Calculated properties

Hg$_{3}$GeO$_{4}$ (P1, No. 1) (-0.75% biaxial strain in the (100) plane) was studied in rev-vdW-DF2, where its strain-induced change in total energy equals 0.720 meV/atom and its direction-averaged in-plane stress σ$_{ip}$ (positive for tension) equals -0.668 GPa. L12 AuCu$_{3}$ (+3.6% shear strain between [001] and [110]) was studied in MACE-MPA-0 (machine-learned potential), where its strain-induced change in total energy equals 3.755 meV/atom and its τ$_{shear}$ equals 2.457 GPa. Within rev-vdW-DF2+U, Sc2TiO (P63/mmc) (+1% biaxial strain in the (0001) plane) is found to have a calculated band gap of 0.00 eV. NaAu$_{3}$TiTe$_{4}$ (P$\bar{4}$3m, No. 215) was studied in rMS-RPBEl, where its formation enthalpy equals -0.47 eV/atom. C$_{8}$H$_{12}$S$_{4}$ (P$\bar{1}$, No. 2) was studied in HSE06+D3, where its calculated smallest valence-to-conduction band gap at the same k-point equals 2.809 eV. Within DFT-PBEsol, lead telluride (P6$_{3}$/mmc, No. 194) (+1% uniaxial strain along [0001]) is found to have a 589 nm reflectivity of 62.79 %, an optical constant n at 589 nm of 4.933, an absorption index k at 589 nm of 4.223, an optical constant n at 193 nm of 0.544 and an absorption index k at 193 nm of 1.916. When unstrained PbTe (rock salt, Fm-3m) is measured, the refractive index is 5.7 (300 K). Within DFT-r2SCAN, Lu$_{2}$C$_{2}$N$_{4}$O (C2/c, No. 15) (-1.5% biaxial strain in the (001) plane) is found to have a volume of 11.0 Å^3/atom. Within PET-OMat-S+D3(BJ) (machine-learned potential), Mg$_{2}$Hg$_{3}$Te$_{5}$ (I$\bar{4}$m2, No. 119) is found to have an elastic modulus C$_{44}$ of 17.49 GPa, a Poisson's ratio (Hill) of 0.359, a longitudinal wave velocity of the polycrystalline aggregate of 2.933 km/s, a transverse acoustic velocity v$_{T}$ in polycrystalline form of 1.375 km/s and a Θ$_{D}$ (elastic) of 141.9 K. L12 Pt$_{3}$Ag (Pm$\bar{3}$m, No. 221) (-1% uniaxial strain along [110]) was studied in SCAN (remark: doubtful), where its D(E) averaged from about 0.2 eV below to about 0.2 eV above E$_{F}$ equals 0.854 states/eV per atom. cubic cesium lead chloride (Pm$\bar{3}$m, No. 221) (-1% biaxial strain in the (001) plane) was studied in DFT-r2SCAN, where its density ρ equals 4.144 g cm⁻³, its mean nearest-neighbour distance equals 3.045 angstrom, its shortest Cl–X distance (X in the first shell) equals 2.805 angstrom, its longest Cl bond length in the first coordination shell equals 2.842 angstrom and its lattice strain Δd/d$_{0}$ of the (001) planes equals 0.298 %. Experimentally, unstrained CsPbCl3 (cubic perovskite, Pm-3m) has a density of 4.168 g/cm³ (323 K, X-ray density). Within DFT-r2SCAN, Zr$_{2}$Fe$_{2}$GeSb (I$\bar{4}$2d, No. 122) is found to have a net magnetic moment μ of 0.50 μB per atom. Within DFT (LDA), Fe2Ir (C2/m) is found to have a net magnetic moment μ of 1.57 μB per atom. P2SSe2 (C2/m) (at 0.5 GPa) was studied in rev-vdW-DF2, where its calculated band gap equals 0.24 eV. Within PBEsol+DMFT, Ca$_{2}$RuAu$_{3}$O$_{6}$ (C2/m, No. 12) is found to have a largest long-lived d-shell local moment in the paramagnetic state of 2.501 μB and a largest instantaneous d-shell moment m$_{inst}$ of 2.785 μB. Within PET-OMat-S (machine-learned potential), La3LuCu4Sn2 (Amm2) is found to have a lowest optical phonon frequency at Γ (imaginary shown as negative) of 55.06 1/cm. Nb2Pd3Ag (P4mm) (on the lattice of Hf2Pd3Ag) was studied in DFT (LDA), where its D(E) averaged from about 0.2 eV below to about 0.2 eV above E$_{F}$ equals 0.773 states/eV per atom. Cd$_{5}$Cu (Cmmm, No. 65) was studied in SevenNet-0 (machine-learned potential), where its volume equals 20.1 Å^3/atom. Mn4HgO5 (I4/m) (spins ferromagnetic) was studied in DFT-r2SCAN, where its D(E) averaged from about 0.4 eV below to about 0.4 eV above E$_{F}$ equals 0.252 states/eV per atom, its near-E$_{F}$ spin polarization equals 79.57 % and its highest spin moment of any atom equals 4.440 μB. Within PET-OMat-S (machine-learned potential), perovskite yttrium chromite (+0.8% uniaxial strain along [100]) (remark: not the ground state) is found to have a volume of 11.4 Å^3/atom. Within r2SCAN+D3(BJ), C$_{5}$H$_{8}$Cl$_{8}$V$_{2}$O$_{5}$ (P2$_{1}$/c, No. 14) is found to have a calculated smallest valence-to-conduction band gap at the same k-point of 1.251 eV. CaPdBN (P4/nmm, No. 129) (+3% biaxial strain in the (110) plane, other dimensions held) was studied in rMS-RPBEl, where its direction-averaged in-plane stress σ$_{ip}$ (positive for tension) equals 7.792 GPa. Ta$_{5}$WCr$_{4}$ (P4/mmm, No. 123) (at 3 GPa) was studied in r2SCAN+rVV10, where its volume equals 14.8 Å^3/atom. Within DFT (LDA), Co2NiSn (P4/mmm) (on the lattice of Co2NiGa) is found to have a D(E) averaged from about 0.2 eV below to about 0.2 eV above E$_{F}$ of 1.281 states/eV per atom, an average v$_{F}$ of 1.901 10⁵ m/s, a near-E$_{F}$ spin polarization of -30.75 % and a highest spin moment of any atom of 0.671 μB. CdPbSeTe (P4/nmm, No. 129) was studied in PET-MAD-S 1.6 (machine-learned potential), where its formation enthalpy equals -0.51 eV/atom.